Calculated properties

Q: What does PBEsol give for CdAl2SeTe3 (space group P1)?
A: The lowest zone-center optical phonon frequency (negative if imaginary) is 51.68 cm⁻¹, the direction-averaged optical dielectric constant is 7.988 and the n_avg (long-wavelength limit, mean over directions) is 2.826.

Q: What does PBEsol give for PbMgSnS₃ (space group P3m1)?
A: The lowest zone-center optical phonon frequency (negative if imaginary) is 55.61 cm⁻¹.

Q: What does HSE06 give for Ga₂Al₃P₅ (space group R3m) (at a pressure of 4 GPa)?
A: The calculated band gap is 2.1 eV.

Task: estimate the HSE06 result for HgCd₄Se₅ (space group I4̄).
Answer: density ρ 5.966 g/cc, mean distance to the closest neighbouring atom 2.661 Å, a-axis length 9.725 Å, c 6.151 Å and ⟨d⟩ from the Hg site to its 4 NNs 2.675 Å

Q: What does rev-vdW-DF2 give for HfMoB₄ (space group Immm)?
A: The volume per atom is 9 Å³/atom.

Q: What does r2SCAN give for NaLiCdI₄ (space group P2/m)?
A: The direction-averaged optical dielectric constant is 3.862 and the n_avg (long-wavelength limit, mean over directions) is 1.965.

Q: What does r2SCAN give for Cd₄PbSTe₄ (space group R3m)?
A: The density ρ is 5.668 g/cc, the mean distance to the closest neighbouring atom is 2.778 Å, the a-axis length is 4.543 Å, the c is 58.98 Å and the ⟨d⟩ from the Pb site to its 4 NNs is 3.138 Å.

Q: What does r²SCAN+D3(BJ)-ATM give for LaSc2Ga3 (space group P4/mmm) (-0.8% biaxial strain in the (001) plane)?
A: The volume per atom is 21 Å³/atom.